Simulation summary

We ran r2SCAN+rVV10 on Cu₃PaSe₄ (P-43m) and found that its net magnetic moment is 0.0 μB per atom.

We ran r2SCAN on La₃RuPt₂In₃ (P-6) and found that its formation energy is -0.9 eV per atom.

We ran r2SCAN+rVV10 on a neutral selenium monovacancy in AgZnGaSe₃ (Cm) (Se-rich) and found that its formation energy is 1.9 eV.

We ran r2SCAN on the (110) surface of Ca2LaYGa2O8 (Pmc21) and found that its surface energy is 1.3 J/m².

We ran r2SCAN+rVV10 on α-bismuth arsenate and found that its hole self-trapping energy is 0.42 eV and its depth of the self-trapped hole's level is 1.89 eV.

When Zn₂SnSiN₄ (Pmn2₁) is calculated with HSE06, the formation energy is -0.4 eV per atom.

We ran the study of a defect (r2SCAN+rVV10, against HSE06's band edges) on the hydrogen interstitial in TlYTeSe (R3m) and found that its defect's formation energy in mid-gap, under the growth that favours it is 1.06 eV.

We ran r2SCAN on Hf₆Ge₇Se₇ (I4/mmm) and found that its bulk modulus is 95 GPa.

When a neutral silver monovacancy in Ag₂HgGeTeSe₃ (Cm) is calculated with r2SCAN+rVV10, the change of the net moment by a vacancy is 0.00 μB.

We ran DD-RSH-CAM on CsLuO2 (P63/mmc) and found that its calculated band gap by DD-RSH-CAM is 5.34 eV.

When the (001) surface of In19AlSb4As16 (P1) is calculated with r2SCAN, the surface energy is 0.5 J/m².

When the beta-vanadyl phosphate(001) surface (on: cation) is calculated with r2SCAN, the adsorption energy of H2O on a metal or metalloid ion is -1.07 eV, the adsorption energy of NH3 on a metal or metalloid ion is -1.38 eV and the adsorption energy of H2O on a metal or metalloid ion less that of NH3 is 0.31 eV.